Q: What does r2SCAN give for Ge₄Ni₄Pr₃ (Immm)?
A: The single-crystal elastic constant C11 is 187 GPa, the single-crystal elastic constant C12 is 68.8 GPa, the single-crystal elastic constant C13 is 89.5 GPa, the single-crystal elastic constant C22 is 150 GPa, the single-crystal elastic constant C23 is 77.4 GPa and the single-crystal elastic constant C33 is 179 GPa.

Task: estimate the r2SCAN result for Al₂Au₃Pd (C2/m).
Answer: Pd 4d PDOS at EF (states/eV/Pd atom) 0.17, Au 5d PDOS at EF (states/eV/Au atom) 0.083 and Al 3p PDOS at EF (states/eV/Al atom) 0.30